{"formula": "β-Si₃N₄(0001) terminated with 6.0 NH₂ and 6.0 NH groups per nm²", "case": "reaction N-GaEt2* + NH3 → N-GaEt(NH2)* + C2H6 (co-reactant's ligand exchange; following N-H* + GaEt3 → N-GaEt2* + C2H6; the grafted Ga is bonded to one N and one NH2 of the surface), in-plane supercell area 1.50 nm²", "xc": "r2SCAN+rVV10", "length of the new Ga-N bond in the product [Å]": 1.89, "length of the new H-N bond in the product [Å]": 1.02}
{"formula": "NH₂/H-terminated GaN(101̄0), with one NH₂ per surface Ga and one H per surface N", "case": "reaction N-GaMe2* + NH3 → N-GaMe(NH2)* + CH4 (co-reactant's ligand exchange; following N-H* + GaMe3 → N-GaMe2* + CH4; the grafted Ga is bonded to one N and one NH2 of the surface), in-plane supercell area 0.99 nm²", "xc": "r2SCAN+rVV10", "length of the new Ga-N bond in the product [Å]": 1.86, "length of the new H-N bond in the product [Å]": 1.04}